DFT results

We ran PBE on lacunar spinel V4GaSe8 (No. 160) and found that its mass density is 5.65 g/cm³ and its cohesive energy of the solid is 4.20 eV per atom.

We ran vdW-DF-cx on HfOSe (No. 129) and found that its mass density is 10.45 g/cm³ and its energy above the convex hull of competing phases is 19 meV per atom.

When ZrCl3 (Immm) is calculated with r2SCAN+rVV10, the enthalpy of formation is -2.05 eV per atom. Experiment gives ZrCl3 (phase not stated) a formation enthalpy of -1.85 eV/atom (298 K).

We ran HSE06 on cesium lithium sulfate (No. 216) and found that its enthalpy of formation is -1.97 eV per atom.